Relaxed structures from a DFT study of an adlayer of atomic O on Rh(100)

They can include metastable forms and reference structures, such as a clean host or a free molecule. Learned potentials proposed many of the starting structures, and made any amorphous part.

A slab (O16Rh80), relaxed in rev-vdW-DF2 with the first 48 atoms held:
96
Lattice="10.7803 0 0 0 10.7803 0 0 0 22.5" pbc="T T F"
Rh 0 0 6
Rh 2.695 0 6
Rh 5.39 0 6
Rh 8.085 0 6
Rh 0 2.695 6
Rh 2.695 2.695 6
Rh 5.39 2.695 6
Rh 8.085 2.695 6
Rh 0 5.39 6
Rh 2.695 5.39 6
Rh 5.39 5.39 6
Rh 8.085 5.39 6
Rh 0 8.085 6
Rh 2.695 8.085 6
Rh 5.39 8.085 6
Rh 8.085 8.085 6
Rh 1.347 1.347 7.906
Rh 4.043 1.347 7.906
Rh 6.738 1.347 7.906
Rh 9.433 1.347 7.906
Rh 1.347 4.043 7.906
Rh 4.043 4.043 7.906
Rh 6.738 4.043 7.906
Rh 9.433 4.043 7.906
Rh 1.347 6.738 7.906
Rh 4.043 6.738 7.906
Rh 6.738 6.738 7.906
Rh 9.433 6.738 7.906
Rh 1.347 9.433 7.906
Rh 4.043 9.433 7.906
Rh 6.738 9.433 7.906
Rh 9.433 9.433 7.906
Rh 0 0 9.811
Rh 2.695 0 9.811
Rh 5.39 0 9.811
Rh 8.085 0 9.811
Rh 0 2.695 9.811
Rh 2.695 2.695 9.811
Rh 5.39 2.695 9.811
Rh 8.085 2.695 9.811
Rh 0 5.39 9.811
Rh 2.695 5.39 9.811
Rh 5.39 5.39 9.811
Rh 8.085 5.39 9.811
Rh 0 8.085 9.811
Rh 2.695 8.085 9.811
Rh 5.39 8.085 9.811
Rh 8.085 8.085 9.811
Rh 1.334 6.756 11.622
Rh 9.445 9.444 11.635
Rh 1.363 1.375 11.663
Rh 4.035 1.363 11.684
Rh 6.728 3.896 11.673
Rh 9.453 4.013 11.689
Rh 1.376 4.064 11.665
Rh 4.03 4.085 11.696
Rh 9.447 6.725 11.659
Rh 4 6.765 11.726
Rh 6.737 6.771 11.75
Rh 4.054 9.447 11.689
Rh 1.364 9.457 11.685
Rh 6.708 1.299 11.766
Rh 9.391 1.353 11.837
Rh 6.778 9.415 11.905
O 6.967 5.207 13.098
Rh 0.215 2.763 13.629
Rh 0.02 5.444 13.563
Rh 10.751 8.186 13.616
Rh 0.257 0.105 13.668
Rh 5.296 0.082 13.749
Rh 5.211 2.858 13.763
Rh 5.196 8.164 13.795
Rh 8.214 7.366 13.858
Rh 2.772 1.511 14.024
Rh 2.717 4.231 14.019
Rh 5.249 5.635 14.005
Rh 2.441 6.897 13.966
Rh 2.746 9.594 14.01
Rh 8.489 9.885 14.024
Rh 8.421 4.196 14.141
Rh 8.332 1.636 14.599
O 9.181 5.824 14.73
O 7.013 0.149 14.783
O 6.964 3.037 14.771
O 6.556 7.118 14.846
O 1.497 5.49 14.94
O 1.528 8.309 14.916
O 1.731 0.157 15
O 4.52 1.46 14.955
O 1.695 2.84 14.961
O 4.444 4.17 15.046
O 4.098 6.884 14.962
O 9.325 8.445 15.027
O 4.491 9.543 15.003
O 9.655 0.286 15.112
O 9.641 3.019 15.113

A slab (O19Rh80), relaxed in rev-vdW-DF2 with the first 48 atoms held:
99
Lattice="10.7803 0 0 0 10.7803 0 0 0 22.5" pbc="T T F"
Rh 0 0 6
Rh 2.695 0 6
Rh 5.39 0 6
Rh 8.085 0 6
Rh 0 2.695 6
Rh 2.695 2.695 6
Rh 5.39 2.695 6
Rh 8.085 2.695 6
Rh 0 5.39 6
Rh 2.695 5.39 6
Rh 5.39 5.39 6
Rh 8.085 5.39 6
Rh 0 8.085 6
Rh 2.695 8.085 6
Rh 5.39 8.085 6
Rh 8.085 8.085 6
Rh 1.347 1.347 7.906
Rh 4.043 1.347 7.906
Rh 6.738 1.347 7.906
Rh 9.433 1.347 7.906
Rh 1.347 4.043 7.906
Rh 4.043 4.043 7.906
Rh 6.738 4.043 7.906
Rh 9.433 4.043 7.906
Rh 1.347 6.738 7.906
Rh 4.043 6.738 7.906
Rh 6.738 6.738 7.906
Rh 9.433 6.738 7.906
Rh 1.347 9.433 7.906
Rh 4.043 9.433 7.906
Rh 6.738 9.433 7.906
Rh 9.433 9.433 7.906
Rh 0 0 9.811
Rh 2.695 0 9.811
Rh 5.39 0 9.811
Rh 8.085 0 9.811
Rh 0 2.695 9.811
Rh 2.695 2.695 9.811
Rh 5.39 2.695 9.811
Rh 8.085 2.695 9.811
Rh 0 5.39 9.811
Rh 2.695 5.39 9.811
Rh 5.39 5.39 9.811
Rh 8.085 5.39 9.811
Rh 0 8.085 9.811
Rh 2.695 8.085 9.811
Rh 5.39 8.085 9.811
Rh 8.085 8.085 9.811
Rh 1.251 1.338 11.75
Rh 9.535 1.328 11.65
Rh 4.151 1.369 11.657
Rh 6.697 1.352 11.703
Rh 1.402 4.072 11.679
Rh 4.063 4.06 11.688
Rh 4.162 6.747 11.693
Rh 1.241 6.758 11.651
Rh 4.043 9.439 11.72
Rh 6.716 9.404 11.733
Rh 9.429 9.404 11.684
Rh 1.326 9.456 11.701
Rh 6.75 4.047 11.794
Rh 9.443 4.012 11.767
Rh 6.74 6.706 11.764
Rh 9.399 6.699 11.756
O 2.758 1.382 13.035
O 2.686 6.941 12.976
O 8.204 1.131 13.079
Rh 8.042 8.045 13.587
Rh 0.222 3.107 13.728
Rh 10.754 8.124 13.655
Rh 5.066 5.37 13.754
Rh 5.739 2.68 13.949
Rh 5.311 8.259 13.923
Rh 2.959 3.163 13.951
Rh 2.503 8.694 14.001
Rh 3.997 0.174 14.078
Rh 9.701 5.398 14.098
Rh 1.627 5.635 14.064
Rh 6.65 10.763 14.089
Rh 9.267 10.464 14.185
Rh 8.466 2.722 14.267
O 3.299 4.907 14.746
Rh 0.73 0.564 14.922
O 4.23 1.995 14.987
O 1.243 7.386 14.953
O 7.833 9.439 15.008
O 2.392 10.343 15.036
O 6.931 1.725 15.123
O 1.465 2.34 15.073
O 0.377 4.62 15.088
Rh 7.278 5.518 15.095
O 5.771 6.705 15.111
O 8.739 6.851 15.071
O 3.822 7.926 15.072
O 10.622 9.536 15.12
O 5.284 9.931 15.096
O 5.791 4.227 15.199
O 9.638 1.305 15.268
O 8.703 4.248 15.435

A slab (O19Rh80), relaxed in rev-vdW-DF2 with the first 48 atoms held:
99
Lattice="10.7803 0 0 0 10.7803 0 0 0 22.5" pbc="T T F"
Rh 0 0 6
Rh 2.695 0 6
Rh 5.39 0 6
Rh 8.085 0 6
Rh 0 2.695 6
Rh 2.695 2.695 6
Rh 5.39 2.695 6
Rh 8.085 2.695 6
Rh 0 5.39 6
Rh 2.695 5.39 6
Rh 5.39 5.39 6
Rh 8.085 5.39 6
Rh 0 8.085 6
Rh 2.695 8.085 6
Rh 5.39 8.085 6
Rh 8.085 8.085 6
Rh 1.347 1.347 7.906
Rh 4.043 1.347 7.906
Rh 6.738 1.347 7.906
Rh 9.433 1.347 7.906
Rh 1.347 4.043 7.906
Rh 4.043 4.043 7.906
Rh 6.738 4.043 7.906
Rh 9.433 4.043 7.906
Rh 1.347 6.738 7.906
Rh 4.043 6.738 7.906
Rh 6.738 6.738 7.906
Rh 9.433 6.738 7.906
Rh 1.347 9.433 7.906
Rh 4.043 9.433 7.906
Rh 6.738 9.433 7.906
Rh 9.433 9.433 7.906
Rh 0 0 9.811
Rh 2.695 0 9.811
Rh 5.39 0 9.811
Rh 8.085 0 9.811
Rh 0 2.695 9.811
Rh 2.695 2.695 9.811
Rh 5.39 2.695 9.811
Rh 8.085 2.695 9.811
Rh 0 5.39 9.811
Rh 2.695 5.39 9.811
Rh 5.39 5.39 9.811
Rh 8.085 5.39 9.811
Rh 0 8.085 9.811
Rh 2.695 8.085 9.811
Rh 5.39 8.085 9.811
Rh 8.085 8.085 9.811
Rh 1.196 6.746 11.641
Rh 4.194 6.746 11.642
Rh 1.254 1.361 11.691
Rh 4.137 1.361 11.691
Rh 6.655 1.36 11.655
Rh 9.515 1.36 11.656
Rh 6.764 6.732 11.738
Rh 9.407 6.732 11.738
Rh 1.351 9.428 11.714
Rh 4.039 9.428 11.714
Rh 6.731 9.412 11.68
Rh 9.439 9.412 11.68
Rh 6.738 4.041 11.826
Rh 9.433 4.041 11.826
Rh 1.364 4.052 11.861
Rh 4.026 4.052 11.861
O 2.695 6.883 12.858
O 8.085 1.078 13.053
O 2.695 1.186 13.062
Rh 8.085 8.207 13.634
Rh -0.001 8.27 13.717
Rh 5.39 8.27 13.717
Rh 5.393 5.471 13.774
Rh 8.084 5.502 13.768
Rh 10.776 5.471 13.776
Rh 5.393 2.683 13.934
Rh 10.776 2.683 13.934
Rh 8.085 2.823 14.085
Rh 2.692 5.379 14.146
Rh 2.695 8.441 14.055
Rh 6.626 10.751 14.053
Rh 9.543 10.752 14.053
Rh 2.694 2.812 14.25
Rh 1.341 10.75 14.155
Rh 4.048 10.75 14.155
O 8.085 9.73 14.924
O 6.724 1.73 15.042
O 9.445 1.73 15.043
O 5.405 6.906 15.009
O 8.085 6.942 15.019
O 10.763 6.906 15.01
O 1.276 1.737 15.11
O 4.113 1.738 15.11
O 5.456 4.176 15.136
O 10.713 4.175 15.138
O 0 9.752 15.108
O 5.389 9.752 15.108
O 8.086 4.307 15.222
O 2.692 6.965 15.25
O 2.694 9.887 15.333
O 2.689 4.18 15.53

A slab (O19Rh80), relaxed in rev-vdW-DF2 with the first 48 atoms held:
99
Lattice="10.7803 0 0 0 10.7803 0 0 0 22.5" pbc="T T F"
Rh 0 0 6
Rh 2.695 0 6
Rh 5.39 0 6
Rh 8.085 0 6
Rh 0 2.695 6
Rh 2.695 2.695 6
Rh 5.39 2.695 6
Rh 8.085 2.695 6
Rh 0 5.39 6
Rh 2.695 5.39 6
Rh 5.39 5.39 6
Rh 8.085 5.39 6
Rh 0 8.085 6
Rh 2.695 8.085 6
Rh 5.39 8.085 6
Rh 8.085 8.085 6
Rh 1.347 1.347 7.906
Rh 4.043 1.347 7.906
Rh 6.738 1.347 7.906
Rh 9.433 1.347 7.906
Rh 1.347 4.043 7.906
Rh 4.043 4.043 7.906
Rh 6.738 4.043 7.906
Rh 9.433 4.043 7.906
Rh 1.347 6.738 7.906
Rh 4.043 6.738 7.906
Rh 6.738 6.738 7.906
Rh 9.433 6.738 7.906
Rh 1.347 9.433 7.906
Rh 4.043 9.433 7.906
Rh 6.738 9.433 7.906
Rh 9.433 9.433 7.906
Rh 0 0 9.811
Rh 2.695 0 9.811
Rh 5.39 0 9.811
Rh 8.085 0 9.811
Rh 0 2.695 9.811
Rh 2.695 2.695 9.811
Rh 5.39 2.695 9.811
Rh 8.085 2.695 9.811
Rh 0 5.39 9.811
Rh 2.695 5.39 9.811
Rh 5.39 5.39 9.811
Rh 8.085 5.39 9.811
Rh 0 8.085 9.811
Rh 2.695 8.085 9.811
Rh 5.39 8.085 9.811
Rh 8.085 8.085 9.811
Rh 6.663 1.327 11.688
Rh 9.57 1.345 11.66
Rh 1.322 1.361 11.678
Rh 4.081 1.365 11.703
Rh 1.392 4.07 11.733
Rh 4.06 4.064 11.687
Rh 1.248 6.71 11.661
Rh 4.113 6.751 11.677
Rh 1.349 9.405 11.692
Rh 4.056 9.43 11.725
Rh 6.73 9.413 11.714
Rh 9.456 9.399 11.685
Rh 6.729 4.061 11.793
Rh 9.423 4.08 11.768
Rh 6.728 6.731 11.785
Rh 9.4 6.688 11.767
O 8.18 1.2 13.044
O 2.665 6.73 12.986
O 2.527 1.146 13.284
Rh 0.007 2.93 13.621
Rh 10.759 7.939 13.635
Rh 8.107 8.148 13.573
Rh 5.122 5.418 13.673
Rh 5.587 2.538 13.909
Rh 2.957 3.046 13.851
Rh 5.403 8.204 13.893
Rh 8.179 2.965 13.954
Rh 2.61 8.475 13.966
Rh 4.114 0.078 14.131
Rh 9.371 10.588 14.12
Rh 1.125 10.668 14.122
Rh 6.766 10.737 14.133
Rh 9.874 5.449 14.199
O 3.371 4.85 14.5
O 10.591 1.278 14.694
Rh 7.281 5.294 14.937
Rh 1.554 5.391 14.889
O 8.571 6.788 14.949
O 4.132 1.889 15.049
O 1.381 3.374 14.995
O 1.332 7.374 14.977
O 10.648 9.461 15.005
O 6.945 1.731 15.092
O 5.706 4.123 15.089
O 5.929 6.624 15.114
O 3.952 7.761 15.059
O 8.024 9.518 15.055
O 5.419 9.854 15.111
O 2.636 10.044 15.165
O 8.763 4.138 15.351
O 0.007 5.494 15.88

A slab (O20Rh80), relaxed in rev-vdW-DF2 with the first 48 atoms held:
100
Lattice="10.7803 0 0 0 10.7803 0 0 0 22.5" pbc="T T F"
Rh 0 0 6
Rh 2.695 0 6
Rh 5.39 0 6
Rh 8.085 0 6
Rh 0 2.695 6
Rh 2.695 2.695 6
Rh 5.39 2.695 6
Rh 8.085 2.695 6
Rh 0 5.39 6
Rh 2.695 5.39 6
Rh 5.39 5.39 6
Rh 8.085 5.39 6
Rh 0 8.085 6
Rh 2.695 8.085 6
Rh 5.39 8.085 6
Rh 8.085 8.085 6
Rh 1.347 1.347 7.906
Rh 4.043 1.347 7.906
Rh 6.738 1.347 7.906
Rh 9.433 1.347 7.906
Rh 1.347 4.043 7.906
Rh 4.043 4.043 7.906
Rh 6.738 4.043 7.906
Rh 9.433 4.043 7.906
Rh 1.347 6.738 7.906
Rh 4.043 6.738 7.906
Rh 6.738 6.738 7.906
Rh 9.433 6.738 7.906
Rh 1.347 9.433 7.906
Rh 4.043 9.433 7.906
Rh 6.738 9.433 7.906
Rh 9.433 9.433 7.906
Rh 0 0 9.811
Rh 2.695 0 9.811
Rh 5.39 0 9.811
Rh 8.085 0 9.811
Rh 0 2.695 9.811
Rh 2.695 2.695 9.811
Rh 5.39 2.695 9.811
Rh 8.085 2.695 9.811
Rh 0 5.39 9.811
Rh 2.695 5.39 9.811
Rh 5.39 5.39 9.811
Rh 8.085 5.39 9.811
Rh 0 8.085 9.811
Rh 2.695 8.085 9.811
Rh 5.39 8.085 9.811
Rh 8.085 8.085 9.811
Rh 9.524 1.372 11.63
Rh 1.221 6.745 11.648
Rh 9.446 9.445 11.643
Rh 1.28 1.343 11.706
Rh 4.173 1.333 11.694
Rh 6.697 1.373 11.657
Rh 4.089 6.706 11.736
Rh 6.731 6.745 11.746
Rh 9.389 6.754 11.704
Rh 1.368 9.419 11.701
Rh 4.037 9.385 11.716
Rh 6.721 9.434 11.664
Rh 1.357 4.015 11.795
Rh 4.048 4.008 11.849
Rh 9.432 4.038 11.791
Rh 6.735 4.057 11.838
O 2.748 1.161 13.048
O 2.548 6.597 13.038
O 8.165 1.109 13.082
Rh 10.712 5.547 13.633
Rh 8.134 8.274 13.574
Rh 8.123 5.477 13.717
Rh 5.483 8.266 13.727
Rh 10.752 8.333 13.668
Rh 0.152 2.702 13.913
Rh 5.47 2.671 13.907
Rh 5.436 5.554 13.856
Rh 6.714 0.003 14.042
Rh 9.694 0.058 14.037
Rh 8.162 2.856 14.123
Rh 1.508 10.644 14.206
Rh 4.117 10.651 14.15
Rh 2.807 2.775 14.267
Rh 2.729 8.177 14.265
Rh 2.232 5.266 14.796
O 3.892 6.184 14.9
O 10.53 6.948 14.932
O 8.193 6.966 14.935
O 8.21 9.782 14.864
O 9.57 1.827 15.04
O 5.975 7.015 15.042
O 1.369 1.679 15.079
O 4.222 1.663 15.087
O 6.808 1.745 15.05
O 5.54 4.144 15.109
O 0.35 4.326 15.07
O 0.069 9.747 15.1
O 5.506 9.751 15.102
O 8.113 4.363 15.225
O 2.83 9.764 15.39
O 1.818 7.038 15.549
O 2.861 3.877 15.825
